Simulation summary

[DFT-HSE06] LiBr₃·2H₂O in P1: calculated min. direct gap = 3.17 eV